* orthorhombic intermetallic SrIrIn₂ (Cmcm): r²SCAN+rVV10 heat of formation -0.51 eV atom⁻¹
* orthorhombic Na₄AsO₅H (Pnma): G0W0 from r²SCAN quasi-particle gap from single-shot GW 7.41 eV
* monoclinic SrLiB₃S₆ (Cc): r²SCAN+rVV10 ρ 2.35 g/cm^3, formation energy with respect to competing phases 11 meV atom⁻¹, cohesive energy of the solid 4.76 eV atom⁻¹
* trigonal HfCaTeO₆ (P312): r2SCAN meta-GGA shear modulus G 52 GPa, Young's modulus of elasticity 134 GPa